{"compound": "cubic WYBaNaO₆", "space_group": "F4̄3m, #216", "method": "r2SCAN meta-GGA", "atomic volume [Å3/atom]": 14.3}